First-principles data

Ba2PbB6O12 (R-3c) / r2SCAN meta-GGA / formation energy: -2.68 eV atom⁻¹
NH4Y(SO4)2·H2O (P2_1/c, monoclinic) / r2SCAN meta-GGA / per-atom electron population of the occupied N(2p) states: 4.2 / VBM-referenced center of mass of the occupied N 2p partial DOS: -6.72 eV / per-atom electron population of the occupied H(1s) states: 0.4 / VBM-referenced center of mass of the occupied H 1s partial DOS: -6.91 eV / per-atom electron population of the occupied Y(4d) states: 1.1 / VBM-referenced center of mass of the occupied Y 4d partial DOS: -3.98 eV
NdBaNaGe3O9 (P2_12_12_1, orthorhombic) / r2SCAN meta-GGA / me*: 0.45 m_e
PdSc3Se (Cmcm, orthorhombic) / r2SCAN meta-GGA / C44: 32.8 GPa / C55: 36.3 GPa / C66: 58.0 GPa
SnZn6Y12 (Im-3, cubic) / r2SCAN meta-GGA / ωp: 1.42 eV / root-mean-square Fermi velocity: 1.97 ×10⁵ m/s / bulk resistivity × electron mean free path: 50.4 ×10⁻¹⁶ Ω m²
Na2Cr2O7 (P-1) / r2SCAN meta-GGA / electron effective mass me* at 23° from the (001) normal: 7.0 m_e / electron mass 18° off the [110] direction: 8.2 m_e / electron mass 20° off the [1−10] direction: 13 m_e
AcTlCl4 (Pnma, orthorhombic) / r2SCAN+rVV10 / per-atom electron population of the occupied Cl(3p) states: 5.4 / VBM-referenced center of mass of the occupied Cl 3p partial DOS: -2.19 eV
Mn3K2O7 (P-1, triclinic) / r2SCAN+U / hole mass along an axis tilted 6° from [110]: 9.8 m_e / hole effective mass mh* at 7° from the (001) normal: 13 m_e
CdSiTeO6 (P-31c, trigonal) / r2SCAN meta-GGA / splitting of the top two valence bands: 0.00 eV
Zn5Cu6Ge (P2/m, monoclinic) / r2SCAN meta-GGA / C44: 63.9 GPa / C55: 22.5 GPa / C66: 64.5 GPa / C15: -7.1 GPa / C25: 9.3 GPa / C35: -1.9 GPa
Al2Ag2La (P4/nmm, tetragonal) / r2SCAN meta-GGA / ρλ figure of merit along the worst transport axis: 19.6 ×10⁻¹⁶ Ω m²
IrCa6Ba2 (Fm-3m, cubic) / r2SCAN meta-GGA / average interband ε₂ between 800 and 2500 nm: 24
BiSn2Ba (Cmcm, orthorhombic) / r2SCAN+rVV10 / unscreened Drude ħω_p: 4.39 eV / minimum principal-axis bare plasma energy ħω_p,min: 3.01 eV / energy of the lowest-lying plasmon: 11.41 eV / localized surface plasmon resonance quality factor −ε1/ε2 at 633 nm: 0.59 / solar absorptance of an opaque sample: 33 % / VLT (10 nm film): 26 %
CaIrGe2 (Immm) / r2SCAN meta-GGA / per-atom electron population of the occupied Ir(5d) states: 8.2 / Ir 5d-band center vs. EF (occupied states): -2.80 eV / per-atom electron population of the occupied Ge(4s) states: 1.5 / Ge 4s-band center vs. EF (occupied states): -8.61 eV / per-atom electron population of the occupied Ge(4p) states: 3.0 / Ge 4p-band center vs. EF (occupied states): -3.10 eV
Rb2PbSbH (P21/m) / r2SCAN+rVV10 / VBM-referenced center of mass of the occupied Sb 5s partial DOS: -8.32 eV / per-atom electron population of the occupied Sb(5p) states: 3.8 / VBM-referenced center of mass of the occupied Sb 5p partial DOS: -1.56 eV / per-atom electron population of the occupied H(1s) states: 1.6 / VBM-referenced center of mass of the occupied H 1s partial DOS: -1.54 eV
Ga4IrRhSr2 (Amm2, orthorhombic), Mössbauer signal from 193Ir nuclei / r2SCAN meta-GGA / iridium isomer shift referenced to metallic iridium: 0.74 mm/s
La2Pd2Bi (P4/mbm) / r2SCAN+rVV10 / shortest Pd–Pd distance: 2.72 angstrom / nearest-neighbour La–Pd distance: 2.99 angstrom / nearest-neighbour Pd–Bi distance: 3.10 angstrom
C13H13AgN4O3S (P-1, triclinic) / r2SCAN meta-GGA / band gap Eg neglecting spin-orbit coupling (r2SCAN): 1.85 eV
TaNp2UN4 (P2/m, monoclinic) / r2SCAN meta-GGA / saturation magnetization: 0.65 T / spin polarization at the Fermi level: 11 %
Cr2BiCsO8 (C2/m, monoclinic) / r2SCAN meta-GGA / principal EFG component Vzz at the Cs site: -9.16 ×10²¹ V/m² / asymmetry parameter of the electric field gradient at Cs: 0.43 / abs(CQ) for Cs: 0.759 MHz / position of the highest-frequency peak in the cesium NQR spectrum: 0.160 MHz / principal EFG component Vzz at the Bi site: 3.90 ×10²¹ V/m² / asymmetry parameter of the electric field gradient at Bi: 0.27
Al3GaTi12 (Pmmm, orthorhombic) / r2SCAN meta-GGA / principal EFG component Vzz at the Ga site: -0.74 ×10²¹ V/m² / asymmetry parameter of the electric field gradient at Ga: 0.09 / abs(CQ) for Ga: 3.07 MHz / position of the highest-frequency peak in the gallium NQR spectrum: 1.54 MHz
SrIn2Bi2 (P63/mmc) / r2SCAN+rVV10 / shortest In–In distance: 2.80 angstrom / nearest-neighbour In–Bi distance: 2.96 angstrom / nearest-neighbour Sr–Bi distance: 3.41 angstrom
Zr4SnTe5 (C2/m) / r2SCAN+rVV10 / DOS at EF with SOC: 0.44 per eV per atom
Sr5Rh14B10 (Fmmm) / r2SCAN meta-GGA / formation energy: -0.63 eV atom⁻¹